Calculated properties

## the gas-phase silylation IrCl(CO)3 + Si2Cl6 → Ir(SiCl3)(CO)3 + SiCl4
transition-state theory with Eckart tunneling on ωB97M-V//ωB97X-D3(BJ) results
remark: not checked against measurements
log10 of the high-pressure-limit rate constant (cm³ molecule⁻¹ s⁻¹) at 100 °C: -30.9
log10 of the high-pressure-limit rate constant (cm³ molecule⁻¹ s⁻¹) at 200 °C: -27.7
log10 of the high-pressure-limit rate constant (cm³ molecule⁻¹ s⁻¹) at 300 °C: -25.6
log10 of the high-pressure-limit rate constant (cm³ molecule⁻¹ s⁻¹) at 400 °C: -24.1